Calculated properties

## RbCsHCl (R3m), (0001)-plane biaxial strain: +0.8%
HSE06 results
frequency of the lowest Γ-point optical mode (negative values denote imaginary frequencies): 46.89 1/cm

## GaNiMg4 (I422)
PET-OMat-S (machine-learned potential) results
frequency of the lowest Γ-point optical mode (negative values denote imaginary frequencies): 119.8 1/cm